{"compound": "CaLa4Y", "space_group": "P4/mmm", "method": "GGA-PBEsol", "lowest optical phonon frequency at Γ (imaginary shown as negative) [cm^-1]": 37.45}
{"compound": "PbMn₂I₆", "space_group": "C2/m", "method": "SevenNet-l3i5+D3(BJ) (machine-learned potential)", "lowest optical phonon frequency at Γ (imaginary shown as negative) [cm^-1]": 24.17}